hybrid DFT (HSE06) gives Cu₂GaP₃S₃Si₂Zn in P2, no. 3 a limited electron m*_DOS (HSE06) of 0.17 m0.

hybrid DFT (HSE06) predicts that Sc2CO in R-3m has a limited electron m*_DOS (HSE06) of 0.73 m0.